First-principles data

- the reaction cod* + O* → cyclo[CCH2CH2CHCHCH2CH2CH]* + OH* on Rh(100), cod: 1,5-cyclooctadiene: optB88-vdW//rev-vdW-DF2 (remark: not checked against measurements) reaction energy E<sub>rxn</sub>, non-interacting separate adsorbates -0.30 eV
- N<sub>2</sub>O* → N<sub>2</sub>* + O* on Ir(111) precovered with 1.9 hfac nm⁻², 1.61 nm² cell, hfac: hexafluoroacetylacetonate: r2SCAN+rVV10//rev-vdW-DF2 (remark: not checked against measurements) reaction energy E<sub>rxn</sub>, non-interacting separate adsorbates -2.22 eV
- Ge(111) with a full layer of H, one on each top Ge atom, etch step (*Ge)GeBr3 + H(g) → *Ge• + GeHBr3(g) (H• breaking the last Ge-Ge back bond), 1.25 nm² surface cell: RPBE//r2SCAN+rVV10 (remark: not checked against measurements) energy of reaction between the separated reactants and the separated products -1.43 eV, energy of the adsorbed product state with respect to the separated reactants -1.17 eV, desorption energy (E<sub>des</sub>) of the gas-phase product -0.25 eV
- reaction AlH2(Cp)* → AlH(Cp)* + H* on Al-terminated NiAl(100): optB88-vdW//rev-vdW-DF2 (remark: this method puts whole depositions too far uphill; an adsorbate's ring lies on the surface, and has nearly left its metal) reaction energy E<sub>rxn</sub>, non-interacting separate adsorbates -0.10 eV
- F-terminated α-Al<sub>2</sub>O<sub>3</sub>(0001) (15.3 F/nm²), ligand transfer F* + TiCl4 → Cl* + TiFCl3, which hands Cl to a top Al atom (originally bonded to 3 O and 3 F; already with 2 Cl in place of as many F), 1.37 nm² surface cell: rev-vdW-DF2//r2SCAN+rVV10 (remark: not checked against measurements; a surface atom is also pulled from its site; the product has a lower form) energy of reaction between the separated reactants and the separated products 1.73 eV, desorption energy (E<sub>des</sub>) of the gas-phase product 1.10 eV
- dissociation of Al(N(CH<sub>3</sub>)<sub>2</sub>)F<sub>2</sub>* into AlF<sub>2</sub>* and N(CH<sub>3</sub>)<sub>2</sub>* on Al-terminated Ni<sub>2</sub>Al<sub>3</sub>(10-11): rev-vdW-DF2 (remark: this method puts whole depositions too far uphill) reaction energy E<sub>rxn</sub>, non-interacting separate adsorbates 0.40 eV
- glassy GeS<sub>2</sub>, reaction S-S + HCl → S-Cl + H-S of one molecule with one S-S bond, at one 2.06 Å bond picked for a low transition state, with the attacked S bonded to 1 S and 1 Ge, and the leaving S to 2 S at an angle of 107° to the bond: PBE0-D3(BJ) on r2SCAN+rVV10 geometries (remark: the same calculation in r2SCAN+rVV10 missed its lab check on reaction energies; a learned potential made the glass) Δ<sub>r</sub>E relative to the infinitely separated molecule and glass, negative if exoergic 0.92 eV
- α-quartz SiO<sub>2</sub> (10-10) slab, vicinal silanol coverage 7.6 nm⁻², etch step (*O)SiF3 + HF(g) + NH3(g) → *OH + NH3(g) + SiF4(g) (HF breaking the last Si-O back bond, with NH3 as the proton's relay; once the site has reacted with 2 HF), 1.31 nm² surface cell: r2SCAN+rVV10 (remark: not checked against measurements) net energy change from isolated reactants to isolated products -0.07 eV, reaction energy from separated reactants to separated products at the most favorable site found -0.25 eV, energy change on forming the adsorbed products from the separated reactants -1.25 eV
- NH<sub>2</sub>/NH-terminated β-Si<sub>3</sub>N<sub>4</sub>(0001) (6.0 NH<sub>2</sub>/nm², 6.0 NH/nm²), etch step (*N)2(*NH)Ge(NH2) + HCl(g) → (*N)2(*NH)GeCl + NH3(g) (HCl replacing NH2; Ge in place of the reacting Si atom), 1.50 nm² surface cell: rev-vdW-DF2//r2SCAN+rVV10 (remark: not checked against measurements) net energy change from isolated reactants to isolated products -0.65 eV, energy change on forming the adsorbed products from the separated reactants -0.90 eV, desorption energy of the gas-phase product 0.25 eV
- reaction Al(Cp)* → Al* + (Cp)* on Al/Cu-terminated η2-CuAl(001) (axes b < c < a): optB88-vdW//rev-vdW-DF2 (remark: this method puts whole depositions too far uphill) reaction energy E<sub>rxn</sub>, non-interacting separate adsorbates -0.54 eV
- the reaction Ru(PhEt)(chd)* + O* → Ru(PhEt)* + cyclo[CH(O)CH2CH2CHCHCH]* on Ru(10-11), PhEt: ethylbenzene, chd: 1,3-cyclohexadiene: r2SCAN+rVV10//rev-vdW-DF2 (remark: this method puts whole depositions too far uphill; an adsorbed state has a lower form, perhaps behind a barrier) reaction energy E<sub>rxn</sub>, non-interacting separate adsorbates -2.15 eV